First-principles data

At the PBEsol on HSE06 geometries level, a Li dopant on an Al site (LiAl) in 2H-AlN (charge 0, spin 1, about Cs symmetry, nucleus: Al with 4 N at 1.87 to 1.91 Å, 1.89 Å from the atom with the most spin, mean of 2 alike) (remark: the isotropic part lacks core polarization) shows a ²⁷Al isotropic hyperfine coupling constant of -9.59 MHz and an axial part b of the aluminum-27 hyperfine interaction (A∥ = A_iso + 2b) of 0.41 MHz.